## Na11Sb3S16 (P1), element: Na, temperature: 600, vacancies: 2
PET-MAD, by classical dynamics results
log10 of the Na tracer diffusion coefficient (or its upper bound) at 600 K with 2% Na vacancies, from MD with a universal interatomic potential: -5.18 cm²/s
log10 partial ionic conductivity of sodium at 600 K with 2% of Na sites unoccupied (MD with a universal ML force field, value or upper bound): -0.17 S/cm
Na diffusion activation energy E_a (2% of Na sites vacant, MD with a universal MLIP): 0.17 eV